Computed values

- pristine monoclinic ZrO2(-111), surface Zr atom (bonded to 6 O, and to Se of the adsorbate; 0.8 Å below the adsorbate-free surface's top heavy atom; one of 2 alike) beside reacted H2Se (split into HSe (on Zr) and H (on O)), at a coverage of 0.75/nm²: r2SCAN+rVV10 (remark: other products may be lower) smallest bond length d(Zr–O) 1.98 Å, distance from Zr to its farthest bonded O neighbor 2.30 Å, bond length between surface Zr and adsorbate Se 2.99 Å